{"compound": "Sc3Pd2Ga4", "space_group": "C2/m", "method": "r²SCAN", "elastic modulus c46 [GPa]": -5.1}
{"compound": "KNaGeO₃", "space_group": "Pna2₁, orthorhombic", "method": "r²SCAN", "elastic modulus c44 [GPa]": 30.2, "elastic modulus c55 [GPa]": 41.8, "elastic modulus c66 [GPa]": 16.9}
{"compound": "ScTi₄Zn₅", "space_group": "P4/mmm, tetragonal", "method": "r²SCAN", "elastic modulus c11 [GPa]": 126, "elastic modulus c12 [GPa]": 99.5, "elastic modulus c13 [GPa]": 96.2, "elastic modulus c33 [GPa]": 141, "elastic modulus c44 [GPa]": 97.1, "elastic modulus c66 [GPa]": 109}
{"compound": "C2H6N2S", "space_group": "P-1", "method": "r2SCAN+rVV10", "elastic modulus c24 [GPa]": -1.4, "elastic modulus c25 [GPa]": -0.9, "elastic modulus c26 [GPa]": -1.2, "elastic modulus c34 [GPa]": 0.6, "elastic modulus c35 [GPa]": -2.3, "elastic modulus c36 [GPa]": -1.9}
{"compound": "Y₆RhAg₅", "space_group": "Cmmm, orthorhombic", "method": "r²SCAN", "elastic modulus c11 [GPa]": 116, "elastic modulus c12 [GPa]": 54.5, "elastic modulus c13 [GPa]": 61.9, "elastic modulus c22 [GPa]": 118, "elastic modulus c23 [GPa]": 62.7, "elastic modulus c33 [GPa]": 105}
{"compound": "Mn2VSe6", "space_group": "C2/m", "method": "r2SCAN+rVV10", "elastic modulus c11 [GPa]": 43.3, "elastic modulus c12 [GPa]": 24.6, "elastic modulus c13 [GPa]": 37.6, "elastic modulus c22 [GPa]": 98.5, "elastic modulus c23 [GPa]": 23.7, "elastic modulus c33 [GPa]": 54.5}
{"compound": "Ca₃Pd", "space_group": "Pnma, orthorhombic", "method": "r²SCAN", "elastic modulus c44 [GPa]": 8.5, "elastic modulus c55 [GPa]": 17.7, "elastic modulus c66 [GPa]": 19.8}
{"compound": "C₁₂H₁₂CoN₄O₄", "space_group": "C2/c, monoclinic", "method": "r2SCAN+rVV10", "remark": "elastically unstable", "elastic modulus c46 [GPa]": -7.0}
{"compound": "NbFe2Ru", "space_group": "F-43m", "method": "r²SCAN", "elastic modulus c11 [GPa]": 301, "elastic modulus c12 [GPa]": 165, "elastic modulus c44 [GPa]": 95.9}
{"compound": "Sr₂Ag₆Sn", "space_group": "P3̄m1, trigonal", "method": "r²SCAN", "elastic modulus c11 [GPa]": 71.2, "elastic modulus c12 [GPa]": 41.6, "elastic modulus c13 [GPa]": 58.0, "elastic modulus c33 [GPa]": 73.2, "elastic modulus c44 [GPa]": 12.0, "elastic modulus c14 [GPa]": 9.6}
{"compound": "double perovskite Sr₂AlNbO₆", "method": "r²SCAN", "elastic modulus c11 [GPa]": 320, "elastic modulus c12 [GPa]": 118, "elastic modulus c44 [GPa]": 129}
{"compound": "TiPN₃", "space_group": "P1̄, triclinic", "method": "r²SCAN", "elastic modulus c45 [GPa]": 3.1, "elastic modulus c46 [GPa]": 1.8, "elastic modulus c56 [GPa]": -0.1}
{"compound": "Ca₂Sc₂Si₂O", "space_group": "I4/mmm, tetragonal", "method": "r²SCAN", "elastic modulus c11 [GPa]": 167, "elastic modulus c12 [GPa]": 53.5, "elastic modulus c13 [GPa]": 31.5, "elastic modulus c33 [GPa]": 120, "elastic modulus c44 [GPa]": 44.8, "elastic modulus c66 [GPa]": 80.3}
{"compound": "La₂Ru₂Si₂C", "space_group": "C2/m, monoclinic", "method": "r²SCAN", "elastic modulus c44 [GPa]": 73.7, "elastic modulus c55 [GPa]": 34.4, "elastic modulus c66 [GPa]": 57.9, "elastic modulus c15 [GPa]": 0.7, "elastic modulus c25 [GPa]": 10.1, "elastic modulus c35 [GPa]": -24.1}
{"compound": "C₁₀H₂₃NOZn", "space_group": "P1̄, triclinic", "method": "r2SCAN+rVV10", "elastic modulus c24 [GPa]": 0.9, "elastic modulus c25 [GPa]": 0.6, "elastic modulus c26 [GPa]": 0.1, "elastic modulus c34 [GPa]": 0.4, "elastic modulus c35 [GPa]": 1.7, "elastic modulus c36 [GPa]": 0.6}
{"compound": "IrZn13", "space_group": "C2/m", "method": "r²SCAN", "elastic modulus c44 [GPa]": 53.0, "elastic modulus c55 [GPa]": 46.4, "elastic modulus c66 [GPa]": 69.7, "elastic modulus c15 [GPa]": 0.8, "elastic modulus c25 [GPa]": -2.8, "elastic modulus c35 [GPa]": 14.7}
{"compound": "MgFeGaO₄", "space_group": "Imma, orthorhombic", "method": "r2SCAN+U", "elastic modulus c11 [GPa]": 304, "elastic modulus c12 [GPa]": 84.8, "elastic modulus c13 [GPa]": 146, "elastic modulus c22 [GPa]": 308, "elastic modulus c23 [GPa]": 147, "elastic modulus c33 [GPa]": 246}
{"compound": "BaSrCuGe₂Si", "space_group": "Fmmm, orthorhombic", "method": "r²SCAN", "elastic modulus c44 [GPa]": 32.6, "elastic modulus c55 [GPa]": 56.4, "elastic modulus c66 [GPa]": 38.4}
{"compound": "C2H8Cl2CuN4", "space_group": "C2/c", "method": "r2SCAN+rVV10", "elastic modulus c44 [GPa]": 6.9, "elastic modulus c55 [GPa]": 6.3, "elastic modulus c66 [GPa]": 9.2, "elastic modulus c15 [GPa]": -4.0, "elastic modulus c25 [GPa]": -3.3, "elastic modulus c35 [GPa]": 1.9}
{"compound": "Tm(SeO3)F", "space_group": "P21/c", "method": "r²SCAN", "elastic modulus c44 [GPa]": 47.5, "elastic modulus c55 [GPa]": 37.6, "elastic modulus c66 [GPa]": 47.9, "elastic modulus c15 [GPa]": -9.8, "elastic modulus c25 [GPa]": -14.3, "elastic modulus c35 [GPa]": -11.5}
{"compound": "C₈H₆BrNS₂", "space_group": "P2₁, monoclinic", "method": "r2SCAN+rVV10", "elastic modulus c11 [GPa]": 19.3, "elastic modulus c12 [GPa]": 7.4, "elastic modulus c13 [GPa]": 12.2, "elastic modulus c22 [GPa]": 17.4, "elastic modulus c23 [GPa]": 5.6, "elastic modulus c33 [GPa]": 33.1}
{"compound": "V₃CrB₄", "space_group": "Pmm2, orthorhombic", "method": "r²SCAN", "elastic modulus c44 [GPa]": 235, "elastic modulus c55 [GPa]": 232, "elastic modulus c66 [GPa]": 294}
{"compound": "LiSc₃I₈", "space_group": "R3̄m, rhombohedral", "method": "r2SCAN+rVV10", "elastic modulus c11 [GPa]": 45.6, "elastic modulus c12 [GPa]": 12.0, "elastic modulus c13 [GPa]": 7.1, "elastic modulus c33 [GPa]": 25.4, "elastic modulus c44 [GPa]": 5.7, "elastic modulus c14 [GPa]": 0.9}
{"compound": "C₁₈H₁₀CuN₄O₄", "space_group": "P1̄, triclinic", "method": "r2SCAN+rVV10", "elastic modulus c44 [GPa]": 8.1, "elastic modulus c55 [GPa]": 12.5, "elastic modulus c66 [GPa]": 9.6, "elastic modulus c14 [GPa]": 0.9, "elastic modulus c15 [GPa]": 0.8, "elastic modulus c16 [GPa]": -5.6}
{"compound": "TiTa2C2", "space_group": "C2/c", "method": "r²SCAN", "elastic modulus c46 [GPa]": 53.3}
{"compound": "CaCo₂AsN", "space_group": "Cmcm, orthorhombic", "method": "r²SCAN", "elastic modulus c11 [GPa]": 176, "elastic modulus c12 [GPa]": 69.0, "elastic modulus c13 [GPa]": 79.8, "elastic modulus c22 [GPa]": 189, "elastic modulus c23 [GPa]": 68.0, "elastic modulus c33 [GPa]": 213}
{"compound": "Ru₅AlGe₄", "space_group": "P4/mmm, tetragonal", "method": "r²SCAN", "elastic modulus c11 [GPa]": 436, "elastic modulus c12 [GPa]": 133, "elastic modulus c13 [GPa]": 131, "elastic modulus c33 [GPa]": 435, "elastic modulus c44 [GPa]": 28.6, "elastic modulus c66 [GPa]": 56.5}
{"compound": "Tutton salt Tl₂Zn(SeO₄)₂·6H₂O", "method": "r²SCAN", "elastic modulus c46 [GPa]": 0.7}
{"compound": "C₁₁H₁₁ClO₃", "space_group": "P2₁, monoclinic", "method": "r2SCAN+rVV10", "elastic modulus c11 [GPa]": 13.4, "elastic modulus c12 [GPa]": 8.0, "elastic modulus c13 [GPa]": 7.1, "elastic modulus c22 [GPa]": 15.9, "elastic modulus c23 [GPa]": 7.1, "elastic modulus c33 [GPa]": 28.6}
{"compound": "TlMo2O2Cl7", "space_group": "Pmmn", "method": "r2SCAN+U+rVV10", "elastic modulus c11 [GPa]": 32.2, "elastic modulus c12 [GPa]": 11.0, "elastic modulus c13 [GPa]": 11.7, "elastic modulus c22 [GPa]": 35.1, "elastic modulus c23 [GPa]": 8.7, "elastic modulus c33 [GPa]": 20.2}
{"compound": "C₆H₂₂N₄O₁₆P₄Zn₄", "space_group": "P1̄, triclinic", "method": "r2SCAN+rVV10", "elastic modulus c45 [GPa]": -0.7, "elastic modulus c46 [GPa]": 1.4, "elastic modulus c56 [GPa]": 6.5}
{"compound": "U₃F₁₂·H₂O", "space_group": "Cm, monoclinic", "method": "r2SCAN+U", "elastic modulus c11 [GPa]": 118, "elastic modulus c12 [GPa]": 68.1, "elastic modulus c13 [GPa]": 56.1, "elastic modulus c22 [GPa]": 145, "elastic modulus c23 [GPa]": 41.7, "elastic modulus c33 [GPa]": 141}